Calculated properties

r2SCAN gives Ni8Y2SiGe (Immm, #71) an enthalpy of formation of -0.55 eV/atom.
N12 predicts that CrBaP2O7 (P-1, #2) (remark: doubtful: it includes the strain energy of another functional's geometry) has an enthalpy of formation of -2.40 eV/atom.
HSE06+D3(BJ) gives Ni2PTe2 (P6_3/mmc, #194) (remark: doubtful: it includes the strain energy of another functional's geometry) an enthalpy of formation of -0.32 eV/atom.
PBEsol predicts that LaY2IrO7 (Cmcm) has an enthalpy of formation of -2.75 eV/atom.
r2SCAN gives RhTa2 (I4/mcm, #140) an enthalpy of formation of -0.32 eV/atom.
r2SCAN+SOC predicts that Pd2CaGeSi (I4mm, #107) has an enthalpy of formation of -0.78 eV/atom.
r2SCAN gives SnGe3 (Imm2, #44) an enthalpy of formation of 0.08 eV/atom.
r2SCAN gives Rh2CaSrGe2 (P4mm, #99) an enthalpy of formation of -0.78 eV/atom.
vdW-DF-C09 gives CoCaLiH6 (F-43m, #216) an enthalpy of formation of -0.55 eV/atom.
PET-MAD-S 1.6 (machine-learned potential) predicts that a 2D sheet of Pt3Ta2S2Se8 (C2/m, #12) (1 ML) (remark: doubtful: it includes the strain energy of another functional's geometry) has an enthalpy of formation of -0.59 eV/atom.
PET-OMat-S (machine-learned potential) predicts that ZnW2Ti3 (P4/mmm, #123) has an enthalpy of formation of -0.05 eV/atom.
MACE-MPA-0 (machine-learned potential) gives plumboselite (Pb3SeO5) (remark: doubtful: it includes the strain energy of another functional's geometry) an enthalpy of formation of -1.21 eV/atom.
PET-OMAD-S+D3(BJ) (machine-learned potential) predicts that BeZn2S3 (Imm2) has an enthalpy of formation of -0.97 eV/atom.
HSE06 gives Sc2As (P4/nmm) (remark: doubtful: it includes the strain energy of another functional's geometry) an enthalpy of formation of -1.10 eV/atom.
vdW-DF-cx predicts that Ti3Te2 (I4/mmm, #139) (remark: doubtful: it includes the strain energy of another functional's geometry) has an enthalpy of formation of -0.58 eV/atom.
rev-vdW-DF2 predicts that Pt2SeS3 (P-3m1) has an enthalpy of formation of -0.45 eV/atom.
HSE06 gives GaRu2W (P4/mmm, #123) (remark: doubtful: it includes the strain energy of another functional's geometry) an enthalpy of formation of -0.29 eV/atom.
PBEsol predicts that GaK3H6 (Fm-3m, #225) has an enthalpy of formation of -0.12 eV/atom.
MACE-MPA-0 (machine-learned potential) gives Zn4Ni2Y (P4_2/mnm, #136) an enthalpy of formation of -0.33 eV/atom.
PBEsol predicts that Cu6Ni6MnSc3 (R3, #146) has an enthalpy of formation of -0.20 eV/atom.
r2SCAN+SOC gives Mo2Al (P-3m1) (remark: doubtful: it includes the strain energy of another functional's geometry) an enthalpy of formation of -0.19 eV/atom.
r2SCAN+rVV10 gives AgW6 (R-3, #148) an enthalpy of formation of 0.30 eV/atom.
rev-vdW-DF2 gives W2TaS4Te2 (Cm, #8) an enthalpy of formation of -0.71 eV/atom.
LDA predicts that WSnCdO6 (P4_2nm, #102) (remark: doubtful: it includes the strain energy of another functional's geometry) has an enthalpy of formation of -2.05 eV/atom.
PET-OMat-S (machine-learned potential) gives ThTlTe2Br (P21/m) an enthalpy of formation of -1.14 eV/atom.
OFR2 gives Mo2NbC3 (P-62c, #190) an enthalpy of formation of -0.27 eV/atom.
r2SCAN-L gives GdNi4In (F-43m) (remark: doubtful: it includes the strain energy of another functional's geometry) an enthalpy of formation of -0.35 eV/atom.
PET-MAD-S 1.6 (machine-learned potential) gives Ag3Hg2In3Te2Se6 (P1) an enthalpy of formation of -0.42 eV/atom.
PBEsol gives Au5YLa4 (P4/mmm, #123) an enthalpy of formation of -0.76 eV/atom.
PET-OMat-S (machine-learned potential) gives Al4PtNiCo4Ir2Ti4 (I-42m, #121) an enthalpy of formation of -0.75 eV/atom.
r2SCAN+rVV10 gives GaCoZr2 (P2_1/m, #11) (remark: doubtful: it includes the strain energy of another functional's geometry) an enthalpy of formation of -0.45 eV/atom.
PET-OMat-S (machine-learned potential) gives Sn8Ge4PbSi3 (Pm, #6) an enthalpy of formation of 0.14 eV/atom.